First-principles data

crystal & system & functional & remark & result \\
\hline
the gas-phase dissociative electron attachment e⁻ + Mn(OH)(hfac) → Mn(hfac)⁻ + OH & hfac: hexafluoroacetylacetonato & ωB97M-V//ωB97X-D3(BJ) & not checked against measurements; spin-contaminated & thermochemical threshold energy at 0 K 2.48 eV \\
clean TiN(100) surface after addition of 11.2 H/nm² & recoil ejection of TiH from the surface, outward normal recoil of the entire TiH group, E = 8.857 eV (4 Ti-N + 1 Ti-H bonds to the substrate, Ti depth 2.67 Å from the topmost atom), 0.71 nm² lateral cell, 0 K, 1 trajectory & r2SCAN molecular dynamics & - & greatest force pulling the TiH back 3.74 eV/Å; rise of the TiH at the greatest force 1.27 Å; angle of its flight from the normal (as the TiH comes clear) 36 degrees; kinetic energy of its lateral motion (as the TiH comes clear) 0.17 eV; kinetic energy of its rotation and vibration (as the TiH comes clear) 0.01 eV; kinetic energy of the slab (as the TiH comes clear) 0.67 eV \\